Relaxed structures from a DFT study of the ligand transfer F* + AlCl(CH3)2 → CH3* + AlFCl(CH3), which hands CH3 to a top Al atom (originally bonded to 5 F; already with 1 CH3 in place of as many F) on α-AlF3(01-12) at its fivefold site

They can include metastable forms and reference structures, such as a clean host or a free molecule. Learned potentials proposed many of the starting structures, and made any amorphous part.

A slab (Al48C2F142H6), relaxed in r2SCAN+rVV10 with the first 56 atoms held:
198
Lattice="13.872 0 0 0.5614 13.8607 0 0 0 27.5" pbc="T T F"
F 6.68 0.451 6
F 13.616 0.451 6.001
F 3.353 3.916 6
F 10.285 3.914 6.001
F 6.958 7.379 6.001
F 13.898 7.383 6
F 3.633 10.847 6
F 10.57 10.849 6
F 1.965 0.369 7.363
F 8.901 0.369 7.363
F 3.991 1.794 7.396
F 10.927 1.794 7.397
F 5.574 3.834 7.363
F 12.509 3.834 7.362
F 0.663 5.26 7.395
F 7.6 5.259 7.396
F 2.246 7.3 7.363
F 9.181 7.299 7.362
F 4.272 8.725 7.396
F 11.207 8.725 7.395
F 5.854 10.765 7.363
F 12.791 10.765 7.363
F 0.944 12.19 7.396
F 7.88 12.19 7.396
Al 0.153 0.141 7.579
Al 7.089 0.141 7.579
Al 3.762 3.606 7.579
Al 10.697 3.606 7.58
Al 0.434 7.072 7.579
Al 7.37 7.071 7.579
Al 4.042 10.536 7.579
Al 10.978 10.537 7.579
Al 3.605 0.18 7.966
Al 10.541 0.18 7.967
Al 0.277 3.646 7.966
Al 7.214 3.645 7.967
Al 3.886 7.111 7.966
Al 10.822 7.111 7.965
Al 0.559 10.576 7.966
Al 7.494 10.576 7.966
F 6.93 1.913 8.076
F 13.866 1.913 8.076
F 2.002 3.298 8.083
F 8.938 3.297 8.086
F 3.603 5.378 8.076
F 10.539 5.378 8.075
F 5.611 6.763 8.085
F 12.546 6.763 8.082
F 7.211 8.843 8.075
F 14.147 8.843 8.077
F 2.283 10.227 8.084
F 9.219 10.228 8.083
F 3.883 12.308 8.076
F 10.819 12.308 8.077
F 5.891 13.693 8.084
F 12.827 13.693 8.084
F 4.137 3.338 9.418
F 0.815 6.804 9.421
F 7.744 6.813 9.422
F 4.425 10.278 9.426
F 11.362 10.253 9.41
F 1.094 13.73 9.432
F 8.006 13.741 9.434
F 11.044 3.357 9.481
F 3.32 0.598 9.627
F 10.22 0.623 9.594
F 6.918 4.076 9.613
F 13.844 4.059 9.616
F 3.57 7.544 9.613
F 10.508 7.513 9.618
F 7.178 11.012 9.611
F 14.123 11.003 9.617
F 11.508 12.391 10.826
F 12.394 0.572 10.895
F 0.679 1.994 10.891
F 7.603 2.014 10.894
F 2.128 4.06 10.86
F 4.269 5.491 10.877
F 5.73 7.547 10.873
F 12.672 7.521 10.865
F 0.953 8.946 10.878
F 7.881 8.958 10.868
F 2.418 11.003 10.879
F 9.35 10.995 10.868
F 4.567 12.422 10.897
F 5.477 0.613 10.98
F 9.071 4.061 10.962
F 11.206 5.464 10.95
Al 3.873 3.749 11.133
Al 0.547 7.199 11.138
Al 7.482 7.218 11.14
Al 4.167 10.679 11.142
Al 11.103 10.656 11.118
Al 0.28 0.269 11.152
Al 7.228 0.279 11.166
Al 10.674 0.258 11.28
Al 10.821 3.728 11.279
Al 7.346 3.76 11.345
Al 0.706 10.669 11.35
Al 7.634 10.681 11.337
Al 3.746 0.288 11.372
Al 0.418 3.734 11.355
Al 4.02 7.218 11.35
Al 10.957 7.192 11.356
F 3.484 2.046 11.62
F 10.426 1.983 11.632
F 5.584 3.425 11.58
F 12.562 3.373 11.606
F 7.078 5.53 11.601
F 14.044 5.501 11.614
F 2.268 6.893 11.612
F 9.193 6.903 11.616
F 3.772 8.985 11.618
F 10.711 8.971 11.597
F 12.822 10.348 11.608
F 5.883 10.357 11.616
F 7.38 12.44 11.626
F 14.325 12.433 11.625
F 2.554 13.813 11.637
F 9.504 13.76 11.551
F 13.8 0.716 12.911
F 3.564 4.212 12.866
F 7.163 7.713 12.874
F 14.112 7.687 12.867
F 10.8 11.135 12.856
F 3.868 11.154 12.883
F 7.129 0.722 12.953
F 7.662 3.506 13.048
F 10.608 4.085 13.018
F 11.508 13.713 13.024
F 4.131 0.017 13.1
F 0.855 3.432 13.053
F 4.413 6.952 13.071
F 11.358 6.955 13.058
F 1.119 10.417 13.07
F 8.031 10.397 13.058
F 11.046 1.956 14.301
F 12.717 4.058 14.348
F 0.963 5.61 14.336
F 11.532 9.037 14.344
F 8.294 12.56 14.295
F 4.282 2.146 14.434
F 5.691 4.15 14.386
F 7.832 5.664 14.423
F 2.397 7.581 14.41
F 9.32 7.626 14.396
F 4.547 9.099 14.411
F 12.969 11.004 14.363
F 6.035 11.058 14.444
F 2.109 0.62 14.466
Al 3.965 3.893 14.518
Al 0.652 7.331 14.51
Al 7.586 7.396 14.523
Al 11.239 10.736 14.479
Al 4.278 10.827 14.53
F 1.154 12.562 14.468
Al 0.357 0.437 14.562
Al 10.791 0.296 14.735
Al 7.363 0.394 14.654
Al 3.898 0.406 14.927
Al 10.982 3.792 14.911
Al 0.54 3.882 14.885
Al 7.453 3.909 14.867
Al 4.152 7.339 14.913
Al 11.094 7.3 14.894
Al 0.841 10.774 14.914
Al 7.819 10.821 14.868
F 7.109 2.08 15.038
F 9.171 3.551 14.981
F 5.718 0.03 15.11
F 2.352 3.538 15.074
F 3.834 5.543 15.133
F 10.737 5.586 15.078
F 12.912 7.003 15.101
F 5.955 7.082 15.107
F 0.536 8.985 15.121
F 2.64 10.52 15.109
F 9.613 10.464 15.064
F 11.158 12.386 15.144
F 4.149 12.464 15.149
F 12.533 0.131 15.18
F 0.241 2.057 15.177
F 7.467 9.048 15.159
C 9.142 0.601 15.942
H 8.978 1.619 16.279
F 10.82 7.844 16.447
F 7.625 11.398 16.424
H 8.938 13.792 16.401
F 3.648 0.807 16.519
F 7.133 4.239 16.471
F 0.382 4.363 16.469
F 3.857 7.776 16.49
F 0.491 11.186 16.489
H 9.897 0.224 16.665
C 11.33 3.305 16.781
H 11.865 2.356 16.927
H 11.957 4.049 17.277
H 10.407 3.244 17.366

A slab (Al49C3ClF143H9), relaxed in r2SCAN+rVV10 with the first 56 atoms held:
205
Lattice="13.872 0 0 0.5614 13.8607 0 0 0 27.5" pbc="T T F"
F 6.68 0.451 6
F 13.616 0.451 6.001
F 3.353 3.916 6
F 10.285 3.914 6.001
F 6.958 7.379 6.001
F 13.898 7.383 6
F 3.633 10.847 6
F 10.57 10.849 6
F 1.965 0.369 7.363
F 8.901 0.369 7.363
F 3.991 1.794 7.396
F 10.927 1.794 7.397
F 5.574 3.834 7.363
F 12.509 3.834 7.362
F 0.663 5.26 7.395
F 7.6 5.259 7.396
F 2.246 7.3 7.363
F 9.181 7.299 7.362
F 4.272 8.725 7.396
F 11.207 8.725 7.395
F 5.854 10.765 7.363
F 12.791 10.765 7.363
F 0.944 12.19 7.396
F 7.88 12.19 7.396
Al 0.153 0.141 7.579
Al 7.089 0.141 7.579
Al 3.762 3.606 7.579
Al 10.697 3.606 7.58
Al 0.434 7.072 7.579
Al 7.37 7.071 7.579
Al 4.042 10.536 7.579
Al 10.978 10.537 7.579
Al 3.605 0.18 7.966
Al 10.541 0.18 7.967
Al 0.277 3.646 7.966
Al 7.214 3.645 7.967
Al 3.886 7.111 7.966
Al 10.822 7.111 7.965
Al 0.559 10.576 7.966
Al 7.494 10.576 7.966
F 6.93 1.913 8.076
F 13.866 1.913 8.076
F 2.002 3.298 8.083
F 8.938 3.297 8.086
F 3.603 5.378 8.076
F 10.539 5.378 8.075
F 5.611 6.763 8.085
F 12.546 6.763 8.082
F 7.211 8.843 8.075
F 14.147 8.843 8.077
F 2.283 10.227 8.084
F 9.219 10.228 8.083
F 3.883 12.308 8.076
F 10.819 12.308 8.077
F 5.891 13.693 8.084
F 12.827 13.693 8.084
F 4.14 3.34 9.417
F 0.816 6.803 9.42
F 7.746 6.811 9.424
F 4.423 10.274 9.419
F 1.106 13.727 9.419
F 8.023 13.736 9.428
F 11.043 3.356 9.481
F 11.329 10.269 9.459
F 3.299 0.607 9.618
F 10.186 0.622 9.587
F 6.929 4.077 9.617
F 13.847 4.067 9.615
F 3.571 7.542 9.614
F 10.499 7.521 9.613
F 7.204 11.014 9.616
F 14.118 11.001 9.615
F 12.395 0.577 10.823
F 5.464 0.612 10.916
F 0.686 2.002 10.879
F 7.606 2.017 10.879
F 2.134 4.07 10.862
F 4.274 5.493 10.876
F 11.207 5.464 10.939
F 5.735 7.545 10.881
F 12.672 7.519 10.86
F 0.956 8.945 10.877
F 7.883 8.957 10.876
F 2.41 11.003 10.867
F 4.556 12.423 10.877
F 11.48 12.384 10.852
F 9.075 4.055 10.987
F 9.355 11.001 10.967
Al 0.275 0.274 11.131
Al 7.215 0.284 11.146
Al 3.878 3.75 11.132
Al 0.55 7.204 11.135
Al 7.487 7.215 11.14
Al 4.159 10.681 11.131
Al 10.677 0.258 11.248
Al 11.105 10.655 11.224
Al 10.83 3.726 11.277
Al 4.021 7.22 11.348
Al 10.955 7.194 11.33
Al 0.701 10.673 11.348
Al 3.741 0.289 11.354
Al 0.426 3.74 11.352
Al 7.348 3.754 11.356
Al 7.628 10.684 11.351
F 3.485 2.049 11.614
F 10.446 1.981 11.63
F 5.587 3.422 11.58
F 12.571 3.376 11.605
F 7.085 5.523 11.61
F 14.044 5.506 11.616
F 2.269 6.893 11.615
F 9.199 6.893 11.617
F 3.769 8.985 11.611
F 10.71 8.951 11.63
F 12.834 10.336 11.617
F 5.873 10.361 11.597
F 14.318 12.44 11.612
F 7.374 12.452 11.621
F 2.547 13.818 11.627
F 9.498 13.801 11.601
F 13.782 0.738 12.88
F 6.996 0.758 12.907
F 3.586 4.217 12.869
F 7.192 7.699 12.88
F 14.1 7.69 12.869
F 3.853 11.153 12.865
F 11.654 13.712 12.938
F 10.628 4.084 13.018
F 11.355 6.935 13.041
F 10.89 11.071 13.007
F 4.139 0.013 13.072
F 0.866 3.452 13.053
F 7.636 3.468 13.07
F 4.419 6.956 13.067
F 1.104 10.414 13.068
F 7.975 10.408 13.069
F 11.166 1.972 14.3
F 12.732 4.096 14.345
F 2.113 0.654 14.389
F 4.271 2.15 14.405
F 0.974 5.634 14.364
F 7.849 5.643 14.39
F 2.401 7.613 14.392
F 11.472 8.995 14.44
F 4.566 9.095 14.41
F 12.976 11.046 14.425
F 5.996 11.079 14.41
F 1.189 12.575 14.404
F 8.179 12.575 14.381
Al 0.376 0.443 14.522
Al 3.97 3.894 14.524
F 5.705 4.123 14.472
Al 0.665 7.356 14.509
Al 7.57 7.368 14.532
F 9.326 7.604 14.527
Al 4.26 10.828 14.512
Al 10.873 0.307 14.595
Al 7.301 0.43 14.572
F 9.107 0.632 14.754
Al 11.116 7.264 14.812
Al 11.251 10.743 14.782
Al 3.872 0.412 14.903
Al 11.008 3.779 14.91
Al 0.549 3.891 14.889
Al 7.488 3.888 14.902
Al 4.152 7.346 14.905
Al 0.844 10.802 14.91
Al 7.754 10.819 14.881
F 9.206 3.514 14.961
F 9.514 10.491 15.035
F 5.672 0.076 15.104
F 12.57 0.114 15.149
F 2.356 3.548 15.085
F 3.823 5.551 15.114
F 10.744 5.577 15.071
F 5.947 7.037 15.11
F 12.909 7.008 15.1
F 0.52 8.998 15.142
F 7.419 9.02 15.134
F 2.64 10.486 15.071
F 4.111 12.473 15.122
F 11.073 12.549 15.145
F 0.248 2.062 15.153
F 7.142 2.062 15.159
F 3.572 0.824 16.484
F 7.233 4.316 16.494
F 0.36 4.358 16.474
F 10.886 7.616 16.527
F 3.849 7.77 16.484
F 0.664 11.269 16.496
F 7.483 11.283 16.461
C 11.344 3.281 16.776
H 12.1 2.499 16.911
Cl 11.646 10.493 17.041
H 10.429 2.938 17.273
H 11.716 4.121 17.368
H 8.369 9.441 17.71
Al 10.783 8.589 18.05
H 8.395 7.806 18.389
C 8.892 8.783 18.407
H 13.171 8.021 18.769
C 12.181 7.965 19.229
H 8.715 9.193 19.405
H 12.017 6.922 19.517
H 12.228 8.544 20.155

A slab (Al49C3ClF143H9), relaxed in r2SCAN+rVV10 with the first 56 atoms held:
205
Lattice="13.872 0 0 0.5614 13.8607 0 0 0 27.5" pbc="T T F"
F 6.68 0.451 6
F 13.616 0.451 6.001
F 3.353 3.916 6
F 10.285 3.914 6.001
F 6.958 7.379 6.001
F 13.898 7.383 6
F 3.633 10.847 6
F 10.57 10.849 6
F 1.965 0.369 7.363
F 8.901 0.369 7.363
F 3.991 1.794 7.396
F 10.927 1.794 7.397
F 5.574 3.834 7.363
F 12.509 3.834 7.362
F 0.663 5.26 7.395
F 7.6 5.259 7.396
F 2.246 7.3 7.363
F 9.181 7.299 7.362
F 4.272 8.725 7.396
F 11.207 8.725 7.395
F 5.854 10.765 7.363
F 12.791 10.765 7.363
F 0.944 12.19 7.396
F 7.88 12.19 7.396
Al 0.153 0.141 7.579
Al 7.089 0.141 7.579
Al 3.762 3.606 7.579
Al 10.697 3.606 7.58
Al 0.434 7.072 7.579
Al 7.37 7.071 7.579
Al 4.042 10.536 7.579
Al 10.978 10.537 7.579
Al 3.605 0.18 7.966
Al 10.541 0.18 7.967
Al 0.277 3.646 7.966
Al 7.214 3.645 7.967
Al 3.886 7.111 7.966
Al 10.822 7.111 7.965
Al 0.559 10.576 7.966
Al 7.494 10.576 7.966
F 6.93 1.913 8.076
F 13.866 1.913 8.076
F 2.002 3.298 8.083
F 8.938 3.297 8.086
F 3.603 5.378 8.076
F 10.539 5.378 8.075
F 5.611 6.763 8.085
F 12.546 6.763 8.082
F 7.211 8.843 8.075
F 14.147 8.843 8.077
F 2.283 10.227 8.084
F 9.219 10.228 8.083
F 3.883 12.308 8.076
F 10.819 12.308 8.077
F 5.891 13.693 8.084
F 12.827 13.693 8.084
F 4.138 3.338 9.416
F 0.814 6.806 9.417
F 4.419 10.279 9.425
F 11.357 10.252 9.411
F 1.105 13.73 9.422
F 8.025 13.73 9.423
F 11.043 3.356 9.488
F 7.721 6.83 9.466
F 3.302 0.607 9.619
F 10.189 0.64 9.584
F 6.927 4.078 9.612
F 13.853 4.061 9.618
F 3.589 7.549 9.613
F 10.513 7.512 9.619
F 7.178 10.991 9.618
F 14.112 11.008 9.613
F 12.398 0.583 10.835
F 11.484 12.397 10.789
F 5.469 0.611 10.924
F 0.691 2.002 10.887
F 7.613 2.007 10.866
F 2.14 4.071 10.879
F 4.276 5.49 10.872
F 5.739 7.545 10.948
F 12.672 7.527 10.857
F 7.873 8.947 10.945
F 0.94 8.956 10.877
F 2.403 11.01 10.873
F 9.342 10.996 10.868
F 4.555 12.425 10.88
F 9.078 4.041 11
F 11.221 5.46 10.954
Al 0.28 0.278 11.134
Al 7.221 0.276 11.139
Al 3.883 3.75 11.131
Al 0.543 7.206 11.133
Al 4.155 10.683 11.14
Al 11.089 10.66 11.121
Al 10.681 0.262 11.244
Al 7.49 7.204 11.236
Al 7.348 3.744 11.334
Al 10.838 3.73 11.287
Al 4.018 7.223 11.348
Al 0.692 10.679 11.346
Al 3.743 0.289 11.355
Al 0.428 3.743 11.358
Al 10.961 7.195 11.359
Al 7.626 10.676 11.352
F 3.486 2.048 11.616
F 10.45 1.978 11.645
F 5.592 3.403 11.569
F 12.576 3.369 11.613
F 7.085 5.489 11.63
F 14.041 5.505 11.614
F 2.262 6.895 11.59
F 9.217 6.873 11.617
F 3.757 8.993 11.611
F 10.707 8.977 11.602
F 5.869 10.375 11.622
F 12.807 10.369 11.612
F 7.381 12.45 11.611
F 14.313 12.447 11.614
F 2.55 13.818 11.633
F 9.506 13.791 11.593
F 13.786 0.728 12.891
F 7.024 0.751 12.907
F 3.632 4.213 12.879
F 14.111 7.69 12.86
F 3.836 11.17 12.873
F 10.793 11.182 12.864
F 11.642 13.688 12.948
F 10.629 4.08 13.033
F 7.242 7.596 12.993
F 4.143 0.009 13.074
F 7.611 3.414 13.057
F 0.873 3.451 13.058
F 4.363 6.952 13.061
F 11.381 6.96 13.055
F 1.079 10.434 13.074
F 8.037 10.449 13.063
F 11.168 1.956 14.313
F 12.74 4.101 14.345
F 11.517 9.086 14.301
F 2.121 0.649 14.408
F 4.286 2.149 14.378
F 0.987 5.626 14.37
F 7.815 5.551 14.432
F 2.379 7.625 14.39
F 9.35 7.614 14.396
F 4.536 9.118 14.4
F 6 11.105 14.407
F 12.936 11.076 14.414
F 1.184 12.573 14.443
F 8.216 12.559 14.354
Al 0.383 0.445 14.532
Al 3.964 3.891 14.542
Al 0.646 7.352 14.507
Al 4.26 10.844 14.517
Al 11.209 10.779 14.498
Al 10.891 0.292 14.613
Al 7.321 0.397 14.568
F 5.715 4.091 14.631
F 9.128 0.589 14.806
Al 7.515 3.834 14.827
Al 7.624 7.325 14.766
Al 3.888 0.417 14.899
Al 11.025 3.818 14.918
Al 0.554 3.895 14.892
Al 11.092 7.334 14.884
Al 4.132 7.359 14.882
Al 0.83 10.794 14.917
Al 7.77 10.81 14.88
F 9.216 3.489 14.966
F 5.882 7.024 15.044
F 5.693 0.065 15.097
F 2.358 3.52 15.089
F 3.793 5.547 15.104
F 10.747 5.601 15.099
F 12.914 7.008 15.08
F 0.505 9.011 15.116
F 7.404 9.078 15.069
F 2.627 10.526 15.101
F 9.597 10.517 15.094
F 4.118 12.488 15.141
F 12.575 0.103 15.168
F 7.17 2.039 15.156
F 0.246 2.06 15.152
F 11.115 12.488 15.171
F 10.934 7.93 16.435
F 7.537 11.325 16.449
F 3.625 0.867 16.478
F 0.371 4.332 16.484
F 3.82 7.786 16.464
F 0.516 11.228 16.493
F 7.339 4.118 16.558
C 11.34 3.252 16.769
H 12.22 2.616 16.906
Cl 8.043 7.037 17.028
H 10.479 2.711 17.185
H 11.508 4.103 17.435
H 4.712 5.971 17.619
Al 7.145 5.172 18.032
H 4.771 4.288 18.168
C 5.227 5.279 18.286
H 9.469 4.564 18.911
C 8.461 4.604 19.329
H 4.983 5.599 19.303
H 8.232 3.611 19.729
H 8.496 5.284 20.184
